According to RPBE at r2SCAN's lattice, the complex formed by a substitutional lanthanum impurity at the hafnium site and a hydrogen interstitial in HfSiO4 (I41/amd, #141) (q = 0, point group C1) has a defect bond length d_H-O from a single-k-point calculation in the 96-site supercell of 1.012 angstrom and a hydrogen–oxygen contact distance to the closest acceptor in front of the defect's H (supercell of 96 sites, single-k-point sampling) of 1.717 angstrom.

At the HSE level, Al_Ga near the a-Al2O3/a-InGaZnO4 interface (0.3 Å into the amorphous InGaZnO4 from interface 2, at a site bonded to 5 O, Fermi level at the VBM of amorphous InGaZnO4, against fcc Al and α-Ga) (remark: one site in one model; not converged with the cell's size; a hybrid's energy for a metal is a doubtful reference; not checked against measurements) shows a ΔEf, charge state +2 of -5.68 eV.

According to ωB97M-V/SMD//B3LYP-D4 with no outer waters, [Ce(C6H6O7)(H2O)6]+ in aqueous media (capped square antiprismatic, doublet, ligand bound by 1 alcohol OH and 2 carboxyl O, protonated at carboxyl O and coordinated alcohol O; ligand, in any protonation state: citrate) has a Ce charge in Knizia's intrinsic atomic orbital scheme of 1.41 e, an intrinsic atomic orbital charge on the citrate ligand of -1.29 e, an IAO charge per coordinated H2O (avg.) of 0.15 e, an IAO charge on the most positive H of 0.434 e and an integrated spin density on Ce of 1.01.

According to HSE, Mg on Al's site next to interstitial H in alpha-Al2O3 (R-3c) (net spin 2 μB at charge +2 and 1 μB at charge +1) (remark: it has rearranged away from the named sites; one charge is never the lowest (negative U); from an extrapolated curve; such barriers missed their lab check, and real ones can be far lower) has an Eb (Marcus), hole capture, q = +1 of 0.11 eV.

At the harmonic transition-state theory on RPBE//rev-vdW-DF2 level, dissociation of adsorbed HCl into Cl* and H* on Rh(211) at a Cl precoverage of 5.6 nm⁻² (periodic surface cell of 1.07 square nanometres) (remark: the reactant is unbound in this method, so this means little) shows a log10 of the forward rate constant in s⁻¹ at 200 °C of 11.8, a log10 of the forward rate constant in s⁻¹ at 300 °C of 12.0 and a log10 of the forward rate constant in s⁻¹ at 400 °C of 12.1.

According to r²SCAN, a Zn atom (neighbours O at 1.93, 2.00 and 2.05 Å; H at 1.66 Å; nearest metal Zn at 2.92 Å; 1.66 Å from the defect) at an O vacancy holding two H (charge 0; as two H on metals; the missing O was bonded to 4 Zn; nearest metals Zn at 1.8 Å, Zn at 2.1 Å, Zn at 2.4 Å, Zn at 2.8 Å and Ga at 3.4 Å) in a-InGaZnO (In:Ga:Zn = 1:3:6) (remark: not checked against measurements; a learned potential made the glass; with the core hole its sign may differ) has a Zn 1s binding energy shift without final-state effects, relative to the Zn average in the defect-free film of 0.56 eV and an initial-state zinc 1s core-electron binding energy minus that of the same atom without the defect of 0.72 eV.

At the GGA-PBEsol level, Ru substituting for Al at the coincidence interface of Al3Sc(111) with O-terminated α-quartz SiO2(0001) (one solute atom per 0.87 nm², matched at 3:4 surface cells, rotated by 30°, SiO2 strained by 1.7% and 1.7%) (remark: the same calculation in r2SCAN missed its lab check; an idealized interface, with no sites tried inside the SiO2; the partner has distorted; a lower structure may exist; the conductor would break within itself first; the fracture surfaces are metastable; the bare oxygen-rich face may have a lower form) shows a Rice-Wang change in work of separation per solute atom, solute on the Al3Sc fracture surface (negative if embrittling) of 0.26 eV.

According to r2SCAN on HSE06 geometries, the complex formed by a substitutional silver impurity at the zinc site and a vacant zinc site in zincite (ZnO) (charge 0, spin 1/2, about Cs symmetry, nucleus: Zn with 4 O at 1.96 to 1.98 Å, 4.39 Å from the atom with the most spin, mean of 2 alike) (remark: the isotropic part lacks core polarization) has a ⁶⁷Zn isotropic hyperfine interaction A_iso of -3.01 MHz and a ⁶⁷Zn anisotropic hyperfine constant b (A∥ = a + 2b) of 0.36 MHz.